DFT results

Calculations on CrP2 (space group P6/mmm) with DFT-PBEsol (remark: not the ground state) yield a density of 5.033 g/cm³, a mean distance to the nearest neighbour of 2.437 Å, a lattice constant a of 4.166 Å, a lattice constant c of 2.502 Å and a mean distance from the P site to its 3 nearest neighbours of 2.405 Å.
Calculations on PdHgO2 (space group P21/c) with DFT-PBEsol yield a density of 9.720 g/cm³, a mean distance to the nearest neighbour of 2.017 Å, a lattice constant a of 5.071 Å, a lattice constant b of 4.294 Å, a lattice constant c of 5.498 Å and a β of the conventional cell of 104.6 °.
With DFT-PBEsol, we obtain for tetragonal Sr6CN2Te (space group P4/mmm, No. 123) a density of 4.546 g/cm³, a mean distance to the nearest neighbour of 2.705 Å, a lattice constant a of 5.010 Å, a lattice constant c of 10.09 Å and a mean distance from the Te site to its 12 nearest neighbours of 3.704 Å.
Calculations on trigonal CdHgSe2 (space group P3m1, No. 156) with DFT-PBEsol yield a density of 6.836 g/cm³, a mean distance to the nearest neighbour of 2.645 Å, a lattice constant a of 4.325 Å, a lattice constant c of 21.19 Å and a mean distance from the Se site to its 4 nearest neighbours of 2.648 Å.
Calculations on trigonal W2SSe3 (space group P3m1, No. 156) with PBE+D3(BJ) yield a density of 9.171 g/cm³, a mean distance to the nearest neighbour of 2.494 Å, a lattice constant a of 3.248 Å, a lattice constant c of 12.62 Å and a mean distance from the W site to its 6 nearest neighbours of 2.504 Å.
Calculations on monoclinic W3Pt2Si4 (space group C2/m, No. 12) with DFT-r2SCAN yield a density of 13.47 g/cm³, a mean distance to the nearest neighbour of 2.585 Å, a lattice constant a of 12.66 Å, a lattice constant b of 4.585 Å, a lattice constant c of 4.557 Å and a β of the conventional cell of 100.9 °.
With DFT-PBEsol, we obtain for monoclinic Nb2TaPdSi4 (space group Pm, No. 6) a density of 8.051 g/cm³, a mean distance to the nearest neighbour of 2.545 Å, a lattice constant a of 5.336 Å, a lattice constant b of 3.584 Å, a lattice constant c of 6.431 Å and a β of the conventional cell of 101.0 °.
With DFT-PBEsol, we obtain for B2 AuMg (space group Pm-3m) a density of 10.64 g/cm³, a mean distance to the nearest neighbour of 2.820 Å, a lattice constant a of 3.256 Å and a mean distance from the Mg site to its 8 nearest neighbours of 2.820 Å. Measurements on it find a = 3.259 Å (CsCl type).
With DFT-PBEsol, we obtain for CoFe (space group R-3m) a density of 8.924 g/cm³, a mean distance to the nearest neighbour of 2.471 Å, a lattice constant a of 2.472 Å, a lattice constant c of 12.10 Å and a shortest distance from Co to another atom of 2.471 Å. Experimentally, CoFe (phase not stated) has a density of 8.3 g/cm³ (Permendur, nominal 50% Co).
Calculations on tetragonal Zr3NbN4 (space group I4/mmm, No. 139) with DFT-r2SCAN yield a density of 7.476 g/cm³, a mean distance to the nearest neighbour of 2.265 Å, a lattice constant a of 4.533 Å and a lattice constant c of 18.27 Å.
With DFT-PBEsol, we obtain for tetragonal Cu4CdCaSn2S8 (space group P-42m, No. 111) a density of 4.409 g/cm³, a mean distance to the nearest neighbour of 2.348 Å, a lattice constant a of 5.644 Å, a lattice constant c of 10.65 Å and a mean distance from the Ca site to its 4 nearest neighbours of 2.657 Å.
With DFT-PBEsol, we obtain for KNa2AsO4 (space group I-42m) a density of 3.102 g/cm³, a mean distance to the nearest neighbour of 1.990 Å, a lattice constant a of 5.728 Å, a lattice constant c of 7.308 Å and a mean distance from the Na site to its 4 nearest neighbours of 2.286 Å.
With DFT-r2SCAN, we obtain for GeIn2S2Te2 (space group Imm2) a density of 5.623 g/cm³, a mean distance to the nearest neighbour of 2.593 Å, a lattice constant a of 5.561 Å, a lattice constant b of 5.922 Å, a lattice constant c of 11.15 Å and a mean distance from the In site to its 6 nearest neighbours of 2.845 Å.
With DFT-PBE, we obtain for orthorhombic CaMg (space group Imma, No. 74) a density of 1.675 g/cm³, a mean distance to the nearest neighbour of 3.488 Å, a lattice constant a of 7.117 Å, a lattice constant b of 10.28 Å and a lattice constant c of 6.977 Å.
With DFT-PBE, we obtain for monoclinic ZrO2 (space group C2/m, No. 12) a density of 4.523 g/cm³, a mean distance to the nearest neighbour of 2.014 Å, a lattice constant a of 13.32 Å, a lattice constant b of 4.006 Å, a lattice constant c of 7.096 Å and a β of the conventional cell of 107.1 °. In the lab, ZrO2 (phase not stated) shows a density of 6.1 g/cm³ (ceramic, hot isostatically pressed).
Calculations on tetragonal EuSnO2Cl2 (space group P4mm, No. 99) with DFT-PBEsol yield a density of 6.044 g/cm³, a mean distance to the nearest neighbour of 2.463 Å, a lattice constant a of 3.793 Å, a lattice constant c of 7.136 Å and a mean distance from the Sn site to its 4 nearest neighbours of 2.136 Å.